Formula & Space group & System & Theory & Remark & Work function [eV] & measured \\
\hline
Ir & Fm-3m & (650) surface, unreconstructed, vicinal to (110) & RPBE on rescaled PBEsol geometries & not checked against measurements & 4.77 & Ir (phase not stated): work function 5.4 eV (value at 0 K, vacuum thermionic emission) \\